{"formula": "tetragonal AuAlSi2As4", "sg": "I-4, tetragonal", "case": "temperature: 300", "xc": "Boltzmann equation in PET-MAD, on a structure that the potential relaxed and DFT didn't", "phonon MFP at 50% of cumulative κL at 300 K from the Boltzmann transport equation with an MLIP [nm]": 18.0, "lattice thermal conductivity κa at 300 K (Boltzmann transport, ML potential) [W m⁻¹ K⁻¹]": 3.69, "phononic thermal conductivity κph parallel to the crystallographic b axis at 300 K from the BTE with a machine learning potential (MLP) [W m⁻¹ K⁻¹]": 3.69, "c-axis lattice thermal conductivity at 300 K from the Boltzmann transport equation with a machine-learned potential [W m⁻¹ K⁻¹]": 2.80}
{"formula": "monoclinic TlPbCuSiO4", "sg": "P21/c, monoclinic", "case": "temperature: 300", "xc": "Boltzmann equation in PET-MAD, on a structure that the potential relaxed and DFT didn't", "phonon MFP at 50% of cumulative κL at 300 K from the Boltzmann transport equation with an MLIP [nm]": 5.4, "lattice thermal conductivity κa at 300 K (Boltzmann transport, ML potential) [W m⁻¹ K⁻¹]": 0.59, "phononic thermal conductivity κph parallel to the crystallographic b axis at 300 K from the BTE with a machine learning potential (MLP) [W m⁻¹ K⁻¹]": 0.53, "c-axis lattice thermal conductivity at 300 K from the Boltzmann transport equation with a machine-learned potential [W m⁻¹ K⁻¹]": 0.40}